First-principles data

Be2GeO4 (R-3, rhombohedral) by r2SCAN -> shear modulus μ 88 GPa, Young's modulus E 225 GPa
Hf5BN4 (I4/m) by r2SCAN+rVV10 -> shear modulus μ 185 GPa, Young's modulus E 449 GPa
TmAsO4 (I41/amd) by HSE06 (remark: 4f levels left out) -> calculated E_g 6.0 eV
Ni6Zn2B (Fm-3m, cubic) by r2SCAN+rVV10 (remark: the magnetic order is undecided) -> net magnetic moment μ 0.1 μ_B/atom
Y7InMo8F48 (R-3, rhombohedral) by r2SCAN+U -> compression modulus 8 GPa
Sc2GeSe (R-3m, rhombohedral) by r2SCAN+rVV10 -> D_calc 4.85 g/cm^3, energy above the lowest-energy combination of other phases 6 meV/atom, cohesive energy 5.24 eV atom⁻¹, DOS at E_F 0.15 per eV per atom
Cu3PSe2S2 (Pmn2_1, orthorhombic), scandium-for-copper substitution by r2SCAN, against HSE06's band edges -> donor level below the CBM 1.02 eV, acceptor ionization energy 1.25 eV, deepest defect energy level (above the VBM or below the CBM, whichever is closer) 0.55 eV
Cs12Hg11GeSb12Se36 (Cm, monoclinic) by HSE06 -> ΔH_f -0.6 eV atom⁻¹
Sc5S2 (C2/c, monoclinic) by r2SCAN -> volume 20 Å^3/atom
La3Pd4 (R-3) by r2SCAN+rVV10 -> ΔH_f -0.8 eV atom⁻¹
Ga2SbP (P-4m2) by HSE06 -> calculated E_g 0.8 eV
C40 tungsten disilicide, (10-11) slab by r2SCAN (remark: may be polar) -> specific surface energy 2.0 J m⁻²